First-principles data

Calculations on the etch reaction LaCl3(s) + Hacnac(g) → LaCl2(acnac)(g) + HCl(g) (acnac = 4-iminopent-2-en-2-olate) of bulk LaCl3 in P63/m with rev-vdW-DF2//r2SCAN+rVV10 (remark: only r2SCAN+rVV10 has a lab check's verdict) yield an overall energy of reaction per atom etched of 2.94 eV.
Calculations on the reaction Ba* + 2 F* + 2 NH3(g) → Ba vacancy + BaF2(NH3)2(g) at a top Ba atom (originally bonded to 7 F) on BaF2 surface with (111) orientation (simulation cell with a 1.48 nm² cross-section parallel to the surface) with rev-vdW-DF2//r2SCAN+rVV10 (remark: not checked against measurements) yield an overall energy of reaction per atom etched of 4.24 eV.
With RPBE//r2SCAN+rVV10, we obtain for the etch reaction SnF4(s) + 2 H2(g) → SnH2F2(g) + 2 HF(g) of bulk SnF4 crystal in I4/mmm (remark: only r2SCAN+rVV10 has a lab check's verdict) an overall energy of reaction per atom etched of 0.65 eV.
With r2SCAN+rVV10, we obtain for the etch reaction SrF2(s) + 2 Hdmae(g) → Sr(dmae)2(g) + 2 HF(g) (dmae = 2-dimethylaminoethoxide) of bulk SrF2 crystal in Fm-3m an overall energy of reaction per atom etched of 5.24 eV.
Calculations on the reaction Mg* + 2 Cl* + dmpe(g) → Mg vacancy + MgCl2(dmpe)(g) (dmpe = 1,2-bis(dimethylphosphino)ethane) at a top Mg atom (originally bonded to 5 Cl) on MgCl2 surface with (10-14) orientation (simulation cell with a 1.56 nm² cross-section parallel to the surface) with ωB97M-V//r2SCAN+rVV10 (remark: not checked against measurements) yield an overall energy of reaction per atom etched of 1.64 eV.
Calculations on the reaction Ni* + 2 Cl* + CH3OH(g) → NiCl(OCH3)(g) + HCl(g) at the added Ni atom (originally bonded to 4 Cl) on NiCl2(10-14) with one added NiCl2 unit (1.44 nm² cell) with r2SCAN+rVV10 (remark: this method missed its lab check on which materials etch) yield an overall energy of reaction per atom etched of 2.09 eV.
Calculations on the reaction Co* + 2 Hacnac(g) → Co vacancy holding 2 H + Co(acnac)2(g) (acnac = 4-iminopent-2-en-2-olate) at a top Co atom (originally bonded to 5 O) on bare CoO(100) surface (simulation cell with a 1.42 nm² cross-section parallel to the surface) with RPBE//r2SCAN+rVV10 (remark: r2SCAN+rVV10 missed its lab check on which materials etch; a structure isn't fully relaxed; another spin state is close in energy) yield an overall energy of reaction per atom etched of -1.11 eV.
With rev-vdW-DF2//r2SCAN+rVV10, we obtain for the etch reaction CuCl(s) + 2 CO(g) → CuCl(CO)2(g) of bulk CuCl crystal in F-43m (remark: only r2SCAN+rVV10 has a lab check's verdict) an overall energy of reaction per atom etched of -0.31 eV.
With rev-vdW-DF2//r2SCAN+rVV10, we obtain for the reaction Hf* + 4 F* + 2 Htfac(g) → Hf vacancy + HfF2(tfac)2(g) + 2 HF(g) (tfac = trifluoroacetylacetonate) at a top Hf atom (originally bonded to 6 F; already out on the surface, 6.3 Å from its lattice site) on fluorinated m-HfO2(-111), F areal density 18.3 × 10¹⁴ cm⁻² (rebuilt surface, 1.31 nm² simulation cell) (remark: r2SCAN+rVV10 missed its lab check on which materials etch; the surface has many rebuilt forms, and lower ones may exist; the surface is metastable, as it has a lower form) an overall energy of reaction per atom etched of 1.71 eV.
With RPBE//r2SCAN+rVV10, we obtain for the reaction Cr* + 3 F* + 2 CH4(g) → Cr vacancy + CrF(CH3)2(g) + 2 HF(g) at a top Cr atom (originally bonded to 5 F) on fivefold site of CrF3(01-12) (simulation cell with a 1.27 nm² cross-section parallel to the surface) (remark: r2SCAN+rVV10 missed its lab check on which materials etch; includes a rearrangement of the surface; its electronic state is in doubt) an overall energy of reaction per atom etched of 6.27 eV.
Calculations on the reaction Ni* + 2 HCl(g) + pyridine(g) → NiCl2(py)(g) + H2(g) (py = pyridine) at the added Ni atom (originally bonded to 3 Ni) on Ni(111) with an adatom (simulation cell with a 1.30 nm² cross-section parallel to the surface) with rev-vdW-DF2//r2SCAN+rVV10 (remark: not checked against measurements) yield an overall energy of reaction per atom etched of -0.91 eV.
With RPBE//r2SCAN+rVV10, we obtain for the reaction Al* + 3 F* + CH3SH(g) → Al vacancy + AlF2(SCH3)(g) + HF(g) at a top Al atom (originally bonded to 3 O and 3 F) on fluorinated α-phase Al2O3(0001) with 15.3 F per square nanometre (simulation cell with a 1.37 nm² cross-section parallel to the surface) (remark: r2SCAN+rVV10 missed its lab check on which materials etch) an overall energy of reaction per atom etched of 3.12 eV.
With rev-vdW-DF2//r2SCAN+rVV10, we obtain for the reaction Ag* + Cl* + HCOOH(g) → Ag vacancy + Ag(HCOO)(g) + HCl(g) at a top Ag atom (originally bonded to 4 Cl) on AgCl(100) (1.81 nm² cell) (remark: r2SCAN+rVV10 missed its lab check on which materials etch; the whole slab distorted, so it may not be the real surface) an overall energy of reaction per atom etched of 2.95 eV.
With ωB97M-V//r2SCAN+rVV10, we obtain for the etch reaction MnCl2(s) + 2 CH3SH(g) → Mn(SCH3)2(g) + 2 HCl(g) of bulk MnCl2 crystal in R-3m (remark: only r2SCAN+rVV10 has a lab check's verdict) an overall energy of reaction per atom etched of 4.05 eV.
With HSE06-D3(BJ)//r2SCAN+rVV10, we obtain for the reaction Hf* + 4 F* + 3 H(Me2amd)(g) → Hf vacancy + HfF(Me2amd)3(g) + 3 HF(g) (Me2amd = N,N'-dimethylacetamidinate) at a top Hf atom (originally bonded to 6 F) on HfF4 surface with (-111) orientation (simulation cell with a 1.78 nm² cross-section parallel to the surface) (remark: r2SCAN+rVV10 missed its lab check on which materials etch) an overall energy of reaction per atom etched of 3.92 eV.
Calculations on the reaction Ca* + 2 F* + PMe3(g) → Ca vacancy + CaF2(PMe3)(g) at a top Ca atom (originally bonded to 7 F) on CaF2 surface with (111) orientation (simulation cell with a 1.52 nm² cross-section parallel to the surface) with rev-vdW-DF2//r2SCAN+rVV10 (remark: not checked against measurements) yield an overall energy of reaction per atom etched of 5.13 eV.
Calculations on the reaction Fe* + 3 F* + 3 SiCl4(g) → Fe vacancy + FeCl3(g) + 3 SiFCl3(g) at a top Fe atom (originally bonded to 5 F) on fivefold site of FeF3(01-12) (simulation cell with a 1.33 nm² cross-section parallel to the surface) with ωB97M-V//r2SCAN+rVV10 (remark: r2SCAN+rVV10 missed its lab check on which materials etch) yield an overall energy of reaction per atom etched of 2.50 eV.
With ωB97M-V//r2SCAN+rVV10, we obtain for the reaction Ga* + 3 F* + 3 H(Me2amd)(g) → Ga vacancy + Ga(Me2amd)3(g) + 3 HF(g) (Me2amd = N,N'-dimethylacetamidinate) at a top Ga atom (originally bonded to 5 F) on GaF3(01-12) at its fivefold site (2.01 nm² cell) (remark: r2SCAN+rVV10 missed its lab check on which materials etch) an overall energy of reaction per atom etched of 4.66 eV.
Calculations on the reaction Al* + 3 F* + H2O(g) → Al vacancy + AlF2(OH)(g) + HF(g) at a top Al atom (originally bonded to 5 F) on α-AlF3(01-12) (CN = 5 site) (simulation cell with a 1.92 nm² cross-section parallel to the surface) with rev-vdW-DF2//r2SCAN+rVV10 (remark: r2SCAN+rVV10 missed its lab check on which materials etch) yield an overall energy of reaction per atom etched of 5.20 eV.
Calculations on the reaction Sn* + 4 F* + HI(g) → Sn vacancy + SnF3I(g) + HF(g) at a top Sn atom (originally bonded to 5 O and 1 F) on fluorinated rutile SnO2(110), with 9.3 F per nm² (1.29 nm² cell) with HSE06-D3(BJ)//r2SCAN+rVV10 (remark: r2SCAN+rVV10 missed its lab check on which materials etch; sensitive to the slab's thickness) yield an overall energy of reaction per atom etched of 4.88 eV.
Calculations on the reaction Cu* + 2 Cl* + SMe2(g) → Cu vacancy + CuCl2(SMe2)(g) at a top Cu atom (originally bonded to 4 Cl) on CuCl2 surface with (001) orientation (simulation cell with a 1.67 nm² cross-section parallel to the surface) with RPBE//r2SCAN+rVV10 (remark: not checked against measurements; a lower magnetic state may exist; its electronic state is in doubt) yield an overall energy of reaction per atom etched of 0.42 eV.
With HSE06-D3(BJ)//r2SCAN+rVV10, we obtain for the reaction Pb* + 2 F* + 2 Hacac(g) → Pb vacancy + Pb(acac)2(g) + 2 HF(g) at a top Pb atom (originally bonded to 7 F) on β-PbF2 (111) surface (simulation cell with a 1.35 nm² cross-section parallel to the surface) (remark: r2SCAN+rVV10 missed its lab check on which materials etch; may include a rearrangement of the surface; the vacancy's form may be peculiar to r2SCAN+rVV10) an overall energy of reaction per atom etched of 2.86 eV.
With rev-vdW-DF2//r2SCAN+rVV10, we obtain for the reaction Zr* + 4 F* + DME(g) → Zr vacancy + ZrF4(DME)(g) (DME = 1,2-dimethoxyethane) at a top Zr atom (originally bonded to 6 F) on β-ZrF4 (100) surface (simulation cell with a 1.54 nm² cross-section parallel to the surface) (remark: not checked against measurements) an overall energy of reaction per atom etched of 1.38 eV.
Calculations on the etch reaction MgF2(s) + 2 CH3CN(g) → MgF2(CH3CN)2(g) of bulk MgF2 crystal in P42/mnm with RPBE//r2SCAN+rVV10 (remark: only r2SCAN+rVV10 has a lab check's verdict) yield an overall energy of reaction per atom etched of 1.65 eV.